Within r2SCAN, the V_N⁰ defect (next to 2 Mg, 2 Sc and 1 Sn) in Mg1 N4 Sc2 Sn1 (Pmm2) (32-atom supercell) (remark: doubtful) is found to have a net spin moment of the cell of 0.111 μB and a largest spin moment on one atom of 0.003 μB. Within HSE06, the In_V defect in Pd3 V1 (Pm-3m) (1 of 8 replaced) (remark: doubtful) is found to have a net spin moment of the cell of 12.39 μB. Within r²SCAN+rVV10, the Sn_Te⁰ defect (next to 1 Ca, 3 Pb and 2 Sn) in Ca1 Pb2 Sn1 Te4 (P2/m) (32-atom supercell) (remark: doubtful: the moment doesn't fit the electron count, so bands are partly filled on this k-mesh) is found to have a net spin moment of the cell of 1.3 μB and a largest spin moment on one atom of 0.265 μB. Within PBEsol, Ag substituting for Mg in MgCd2HgS4 (I-42m) (1 in 4) (remark: doubtful) is found to have a net spin moment of the cell of 0.327 μB and a largest spin moment on one atom of 0.059 μB. Within PBEsol+U, the Co_Al defect in zinc-blende AlN (1 of 27 replaced) is found to have a net spin moment of the cell of 2 μB and a largest spin moment on one atom of 1.972 μB. Within PBEsol+SOC, the H_i⁰ defect in Ge1 Hf1 O8 Ti2 (Pm) (24-atom supercell) (remark: doubtful) is found to have a net spin moment of the cell of 0.999 μB and a largest spin moment on one atom of 0.282 μB. As substituting for S in MgZnS2 (P-4m2) (1 in 16) was studied in PBEsol, where its net spin moment of the cell equals 1 μB and its largest spin moment on one atom equals 0.339 μB. The N_S defect in Mn1 S1 (Cmc21) (1 of 16 replaced) was studied in LDA, where its net spin moment of the cell equals 0.997 μB and its largest spin moment on one atom equals 3.874 μB. The H_i⁰ defect in ordered Ga0.875Al0.125P (Pm) (32-atom supercell) was studied in HLE16, where its net spin moment of the cell equals 1 μB and its largest spin moment on one atom equals 0.216 μB. The Ti_Sc defect (site 1 of 3) in Al4 Ga1 N8 Sc3 (Cm) (1 of 6 replaced) was studied in r²SCAN+D3(BJ)-ATM, where its net spin moment of the cell equals 1 μB and its largest spin moment on one atom equals 0.636 μB. Within r2SCAN, the Au_Hg defect in F6 Hg1 Rh1 (R-3) (1 of 4 replaced) is found to have a net spin moment of the cell of 5 μB and a largest spin moment on one atom of 0.863 μB. The P_S defect (next to 2 In and 1 Sc) in In1 S3 Sc1 (Cc) (1 of 18 replaced) was studied in r²SCAN+D3(BJ), where its net spin moment of the cell equals 1 μB and its largest spin moment on one atom equals 0.467 μB.